Calculated properties

Calculations on GaIn2Pd2Ba (P4/mmm) with DFT (r2SCAN) yield an E_form of -0.6 eV/atom.
With DFT (r2SCAN), we obtain for Os2GdB2 (Fddd) an average Bader volume per Gd atom of 16.8 Å³, an average Bader volume per Os atom of 19.3 Å³ and an average Bader volume per B atom of 9.1 Å³.
With r²SCAN+U, we obtain for MnCo3MgO8 (C2) a Pugh's ductility index (B/G) of 1.73, a speed of longitudinal sound waves of 6.54 km/s, a shear-wave speed c_s of 3.74 km/s, an average speed of sound of 4.15 km/s, a Debye temp. of 570 K and a minimum lattice thermal conductivity of 1.7 W/m-K.
Calculations on Pt3Co3Ti2 (Pmmm) with DFT (r2SCAN) yield a shortest Ti–Co distance of 2.60 Å and a shortest Co–Pt distance of 2.62 Å.